Calculated properties

formula & space group & system & method & remark & thermopower at 900 K for a doping level of 1e+18 cm⁻³ [μV K⁻¹] & thermopower at 900 K for a doping level of 1e+19 cm⁻³ [μV K⁻¹] & thermopower at 900 K for a doping level of 1e+20 cm⁻³ [μV K⁻¹] & thermopower at 900 K for a doping level of 1e+21 cm⁻³ [μV K⁻¹] \\
\hline
triclinic C$_7$H$_9$N$_2$NaO$_6$ & P$\bar{1}$, #2 & conduction electrons & HSE06+SOC & The electrons are so heavy that they may hop rather than move in bands, which the calculation assumes & -819 & -621 & -422 & -225 \\
xenotime YPO$_4$ & I4$_1$/amd, #141 & conduction electrons & HSE06+SOC & - & -814 & -616 & -418 & -225 \\